First-principles data

Crystal	Space group	Case	Theory	Remark	Result	expt.
HfTiSi2	P21/m, #11	-	DFT (PBE)	-	heat of formation -0.77 eV atom⁻¹	-
molybdenum trioxide-II	P21/m, #11	2D sheet, 1 ML	HSEsol	-	ionisation energy 9.62 eV	MoO3 (Pnma): ionisation energy = 9.5 eV
zincblende tantalum carbide (110)	-	thickness t = 17.0 Å	DFT (PBEsol)	-	DOS near EF (about ±0.2 eV) 0.372 states/eV per atom	-
SnSi3	Pmn21, #31	neutral tin vacancy defect, supercell size: 32 atoms	PBEsol0	doubtful	total magnetization of the cell 0.250 Bohr magnetons; largest atomic spin magnetic moment 0.196 Bohr magnetons	-
TaMoC2	P-6m2	-	DFT (PBEsol)	-	DOS near EF (about ±0.2 eV) 0.516 states/eV per atom; mean Fermi speed 3.709 10⁵ m/s; Hill shear modulus 191.9 GPa; VRH Young's modulus 484.4 GPa; c11 568.8 GPa; c12 227.2 GPa	-
Sn2GeSi	R3m	(11-20) surface, 8.7 Å film, hydrogen-capped	RPBE	-	ionisation energy 4.42 eV	-
CSi7	Amm2, #38	-	DFT (PBEsol)	-	a 3.631 Å; b lattice parameter 7.359 Å; c-axis lattice parameter 10.36 Å	-
YScIn2N4	R3m, #160	-	DFT-LDA	doubtful: it includes the strain energy of another functional's geometry	heat of formation -1.13 eV atom⁻¹	-